DFT results

We ran PET-MAD-S 1.6 (machine-learned potential) on Ga2CaGeTe in P6_3mc and found that its K0 is 46 GPa.
We ran PBEsol+D3(BJ) on a neutral In vacancy in In2AlAs3 in I-4m2 (30-atom cell, from the pure elements) (remark: doubtful: it includes the strain energy of another functional's geometry) and found that its ΔEf is 3.7 eV.